Calculated properties

At the r2SCAN+rVV10 level, a freestanding (11-20)-oriented film of wurtzite GaN (P63mc, 10 cation layers thick) (equilibrium in-plane lattice, per-area values based on the as-cut area, adsorbate-free) (remark: not checked against measurements) shows a ratio of mid-film to bulk polar displacement along the bulk polar direction of 100 %, a magnitude of the in-plane cation–anion polar displacement at the film center of 0.641 Å and a mid-film cation–anion polar displacement (out-of-plane magnitude) of 0.000 Å.
At the r2SCAN+rVV10 level, a slab model of the orthorhombic Pca21 Hf0.5Zr0.5O2 (111) surface (free-standing, 6 cation layers) (alternating hafnium and zirconium planes, polar direction c, 1 by 2 cell of area 91 Å² in which the positive face gains 2 OH⁻ and the negative face gains 2 H⁺) (remark: not checked against measurements) shows a ratio of mid-film to bulk polar displacement along the bulk polar direction of 104 %, a magnitude of the in-plane cation–anion polar displacement at the film center of 0.242 Å and a cation off-centring towards the positive face, measured relative to the anions at the film centre of 0.177 Å.
At the r2SCAN+rVV10 level, a slab model of the orthorhombic Pca21 HfO2 (011) surface (free-standing, 8 cation layers) (polar axis [001], F-substituted surfaces, 2 O per 37 Å² on each face exchanged for 2 F apiece) (remark: not checked against measurements) shows a ratio of mid-film to bulk polar displacement along the bulk polar direction of 66 %, a magnitude of the in-plane cation–anion polar displacement at the film center of 0.198 Å and a cation off-centring towards the positive face, measured relative to the anions at the film centre of 0.072 Å.
According to r2SCAN+rVV10, a slab model of the orthorhombic Pca21 ZrO2 (010) surface (free-standing, 6 cation layers) (polar c axis, coverage of 2 HCl per 27 Å² on each face) (remark: not checked against measurements) has a ratio of mid-film to bulk polar displacement along the bulk polar direction of 110 %, a magnitude of the in-plane cation–anion polar displacement at the film center of 0.318 Å and a mid-film cation–anion polar displacement (out-of-plane magnitude) of 0.000 Å.
At the r2SCAN+rVV10 level, a freestanding (11-20)-oriented film of wurtzite AlN (P63mc, 10 cation layers thick) (1 H2O adsorbed on each surface per 27 Å² cell) (remark: not checked against measurements) shows a ratio of mid-film to bulk polar displacement along the bulk polar direction of 100 %, a magnitude of the in-plane cation–anion polar displacement at the film center of 0.587 Å and a mid-film cation–anion polar displacement (out-of-plane magnitude) of 0.000 Å.